| crystal | space group | functional | result |
|---|---|---|---|
| CuIrZr2 | Pmc21 | r2SCAN | interband ε2 (3 eV) 17; interband ε2 (5 eV) 10 |
| SrPd4Ge12 | Im-3 | r2SCAN | interband ε2 (0.5 eV) 130; interband ε2 (0.75 eV) 76; interband ε2 (1 eV) 58; interband ε2 (1.25 eV) 37; interband ε2 (1.5 eV) 23; interband ε2 (2 eV) 23 |
| Ag4SO4 | I-42m | r2SCAN | interband ε2 (0.5 eV) 6.4; interband ε2 (0.75 eV) 1.1; interband ε2 (1 eV) 0.41; interband ε2 (1.25 eV) 0.20; interband ε2 (1.5 eV) 0.12; interband ε2 (2 eV) 0.06 |
| BaSrMg2 | Fm-3m | r2SCAN | interband ε2 (3 eV) 5.9; interband ε2 (5 eV) 2.2 |
| TcReTa6 | I4/mmm | r2SCAN | interband ε2 (0.5 eV) 23; interband ε2 (0.75 eV) 18; interband ε2 (1 eV) 18; interband ε2 (1.25 eV) 22; interband ε2 (1.5 eV) 22; interband ε2 (2 eV) 20 |
| GaPtY2 | P21/m | r2SCAN | interband ε2 (3 eV) 6.2; interband ε2 (5 eV) 8.6 |
| Zn4Ni | I4/m | r2SCAN | interband ε2 (0.5 eV) 68; interband ε2 (0.75 eV) 56; interband ε2 (1 eV) 40; interband ε2 (1.25 eV) 30; interband ε2 (1.5 eV) 25; interband ε2 (2 eV) 26 |
| Ir4MgSc | F-43m | r2SCAN | interband ε2 (3 eV) 16; interband ε2 (5 eV) 6.8 |
| GaZnAu | F-43m | r2SCAN | interband ε2 (0.5 eV) 40; interband ε2 (0.75 eV) 29; interband ε2 (1 eV) 26; interband ε2 (1.25 eV) 23; interband ε2 (1.5 eV) 16; interband ε2 (2 eV) 7.0 |
| GeSiTe3 | P-31m | r2SCAN+rVV10 | interband ε2 (0.5 eV) 13; interband ε2 (0.75 eV) 11; interband ε2 (1 eV) 7.7; interband ε2 (1.25 eV) 8.3; interband ε2 (1.5 eV) 6.9; interband ε2 (2 eV) 7.7 |
| MgPt7Ge2Bi2 | I4/mmm | r2SCAN | interband ε2 (3 eV) 12; interband ε2 (5 eV) 5.7 |
| Al2LaGe2 | P-3m1 | r2SCAN | interband ε2 (3 eV) 17; interband ε2 (5 eV) 11 |